Computed values

Compound	Symmetry	Case	Method	avg. NN distance r$_{NN}$ [angstrom]	Vertical distance between the film's topmost and bottommost nuclei [angstrom]	Minimum nearest-neighbour distance [angstrom]
Co1 Ir2(0001) surface	P-3m1, no. 164	slab thickness = 19.1 Å	DFT (PBEsol)	2.546	16.72	2.526
Hf1 Nb2 O6(001) surface	P4$_{2}$/mnm, no. 136	slab thickness = 13.4 Å	DFT (PBEsol)	1.983	12.15	1.927
Bi2 O2 Se1(101) surface	I4/mmm, no. 139	slab thickness = 3.7 Å	DFT (PBE)	2.300	1.988	2.132
Ge1 La1 Pt2 Si1(100) surface	P4/nmm, no. 129	slab thickness = 6.5 Å	DFT (PBE)	2.603	4.590	2.383